Within DFT-r2SCAN, a Zn atom (bonded to 3 O and 1 H; to 4 O without the defect; 1.79 Å from the defect) at an O vacancy holding one H (charge +1; as H on metal; the missing O was bonded to 1 In, 1 Ga and 1 Zn; nearest metals Zn at 1.8 Å, Ga at 2.2 Å, In at 2.2 Å, Ga at 3.2 Å and Zn at 3.7 Å) in amorphous InGaZnO4 of low density (4.75 g/cm³) (remark: not checked against measurements; a learned potential made the glass; without the cell's charged background, about 0.2 eV higher per unit of positive charge; with the core hole its sign may differ) is found to have a ΔE_B(Zn 1s, initial state) with respect to the pristine-film Zn average of 0.58 eV and a defect-induced initial-state shift in the Zn 1s binding energy of the same atom of 1.09 eV.